compound & symmetry & case & functional & result \\
\hline
germanium(IV) oxide (GeO$_{2}$) & Pa$\bar{3}$ & (001) slab, 4.8-Å-thick slab & HSE06@PBE & ionization energy 8.83 eV \\
ScBaO$_{2}$I & C2/c & sulfur substituting for iodine, substituted fraction x = 1/6 & GGA-PBEsol & total magnetic moment per cell 1 Bohr magnetons \\